With hybrid DFT (HSE06), we obtain for N_O with an additional F near the a-SiO₂/a-InGaZnO₄ interface, model 2 (distance from interface 1 into the amorphous InGaZnO₄: 6.4 Å) (remark: one site in one model; includes a wider rearrangement of the stack; an unsure charge correction; not checked against measurements) a passivation reaction energy (negative if exothermic) exchanging atoms with F2 molecules (Fermi level at mid-gap of amorphous InGaZnO4) of -1.73 eV and a passivation reaction energy (negative if exothermic) from HF, releasing 1/2 H2 (Fermi level at mid-gap of amorphous InGaZnO4) of 1.18 eV.